Simulation summary

At the r²SCAN level, Cu$_2$GaAsSe$_4$ (100) [I-42m] (14.2 Å thick) shows an ionization potential of 4.68 eV.

According to r²SCAN+SOC, Ta5W4Mo [P4/mmm] has a theoretical electronic band gap of 0.00 eV.

At the HSE06 level, CdGePAs [Cc] shows a theoretical max. energy gap near E$_F$ of 1.121 eV and a theoretical ε(lowest unoccupied) − ε(highest occupied) of 1.121 eV.

According to r²SCAN+rVV10, scandium on the antimony site in alpha-Sb$_2$Te$_3$ (substitution level 1/14) has a unit-cell edge length a of 4.275 Å, a unit-cell parameter c of 31.01 Å, a mean dopant-site bond length (CN = 6) of 2.956 Å and a ΔV$_{atom}$/V$_{atom}$ of -0.214 %.